DFT results

We ran DD-PBE0 on HSE06 geometries on the Mg-Li pair (Mg_Zn–Li_Zn) in InGaZnO4 (indium gallium zinc oxide) in P2/m, #10 (Ga and Zn ordered in rows, charge +1, spin 1, about Cs symmetry, nucleus: Li with 4 O at 1.92 to 1.99 Å, part of the defect, 1.99 Å from the atom with the most spin) and found that its isotropic HFCC of ⁷Li is -3.33 MHz, its axial component b of the ⁷Li hyperfine tensor (A∥ = A_iso + 2b) is 1.26 MHz, its quadrupole coupling constant χ(⁷Li) is -0.16 MHz and its net spin within the atom's Voronoi cell is -0.009 electrons. We ran DD-PBE0 on HSE06 geometries on the H-Li pair (H_i–Li_Al) in w-aluminium nitride (charge 0, spin 1/2, about Cs symmetry, nucleus: Li with 1 H at 1.83 Å, 4 N at 1.88 to 2.26 Å and 3 Al at 2.50 to 2.62 Å, part of the defect, 2.1 Å from the atom with the most spin) and found that its isotropic HFCC of ⁷Li is 1.07 MHz, its axial component b of the ⁷Li hyperfine tensor (A∥ = A_iso + 2b) is 4.13 MHz, its quadrupole coupling constant χ(⁷Li) is 0.44 MHz and its net spin within the atom's Voronoi cell is 0.037 electrons.